Calculated properties

compound & symmetry & functional & remark & ΔE_f [eV per atom] \\
\hline
In₂Zn₂SrBa & P3̄m1 & SG4 & - & -0.31 \\
PbCa₃S₄ & P4/mmm & DFT-r2SCAN & - & -2.02 \\
Ge5Si3 & P-43m & DFT-PBEsol & - & 0.01 \\
Sn2HfSiO8 & C2/m & DFT-r2SCAN & - & -2.50 \\
BaZnGa & P4/nmm & optB88-vdW & doubtful: it includes the strain energy of another functional's geometry & -0.38 \\
GaIr₂Ti & I4/mmm & MS0 & - & -0.86 \\
CuIn5S4Se4 & P-42m & MS2 & doubtful: it includes the strain energy of another functional's geometry & -0.54 \\
Ag₄NaBr₅ & I4/mmm & DFT-r2SCAN & - & -0.81 \\
GaCu₂Ti & Fm3̄m & DFT (LDA) & - & -0.27 \\
CsK2Br3 & I4/mmm & SevenNet-l3i5 (machine-learned potential) & - & -1.84 \\
YGe₂TaO₈ & I4̄m2 & MACE-MPA-0 (machine-learned potential) & - & -2.52 \\
ZrRh2Li & P4/mmm & TM & - & -0.53 \\